Computed values

PET-MAD, on structures that it relaxed and DFT didn't predicts that the (11-20) hexagonal NiMg2Si surface (P63/mmc, #194) (remark: on (11−20), nearest to Ni) has a MLIP activation barrier Ea for dissociation of adsorbed H2 at MLIP-optimized geometries of 0.03 eV, a transition-state energy for H2 dissociation (MLIP energies and geometries) of -0.23 eV and a dissociative adsorption energy of H2 with fragments on neighboring sites, relaxed and evaluated with a machine-learned potential of -0.85 eV.
r²SCAN gives tetragonal Pd5Y2Ca3 (P4/mmm, #123) a magnetic moment per atom of 0.00 μ_B/atom.
GGA-PBE predicts that the (211) tetragonal Pd2B surface (I4/mcm, #140) (remark: perhaps lowered by a distortion) has a surface energy σ of 1.03 J m-2.
vdW-DF3-opt2 predicts that hexagonal CsAs4O6F (P6/mmm, #191) has a density ρ of 4.02 g/cm^3 and an energy relative to competing phases of 52 meV per atom.
PBEsol gives Si: the Si(001) surface with 4 Ge added, structure 9c667d an energy relative to the starting structure of -2.48 eV.
r²SCAN+rVV10 gives Cd4Te3Se (Pmm2) a magnetic moment per atom of 0.00 μ_B/atom.
r²SCAN predicts that CaZnO2 (Pnma) has a calculated minimum direct energy gap of 2.72 eV.
r²SCAN predicts that BaGdPt2 (Pmn21) has a volume of 26.0 Å^3/atom.